Calculated properties

HSE03 gives an ultrathin sheet of CaH4HgO4 a CBM depth below vacuum of 2.3 eV.